1. rock-salt CsF in Fm-3m: r²SCAN electron effective mass 0.42 m₀
2. Hg2 Li3 O6 Sb1 in C2/m: DFT-LDA average volume per atom 11 A^3/atom
3. ordered Ba0.5Sr0.5Hf0.5Ti0.5O3 in F-43m, (001) in-plane biaxial strain of -2.4%: GGA-PBEsol average volume per atom 13 A^3/atom
4. Te2MoO9 in Cmmm: GGA-PBEsol ρ 4.691 g cm⁻³, mean NN distance 1.900 Å, a 7.257 Å, cell parameter along the b axis 12.73 Å, c lattice constant 3.795 Å, average Te-site bond length (6 nearest neighbors) 1.913 Å
5. Ge4 Ni3 Pt1 in Pmc21: SevenNet-0 (machine-learned potential) Voigt–Reuss–Hill shear modulus 30.85 GPa, VRH Young's modulus 85.91 GPa, isotropic Poisson ratio (VRH) 0.392, vL (polycrystal) 4.271 km/s, vt (polycrystal) 1.798 km/s, Debye temperature ΘD from the average sound velocity 248.8 K
6. ordered Ge0.4Si0.6C in R3m: GGA-PBEsol average volume per atom 11 A^3/atom
7. ordered Sn0.25Ge0.75O2 in P2: GGA-PBEsol (remark: without LO-TO splitting) ω_max(Γ) 768 cm-1
8. Re1 S4 V1 in P-3m1: r2SCAN+rVV10 magnetic moment per atom 0.2 Bohr magnetons per atom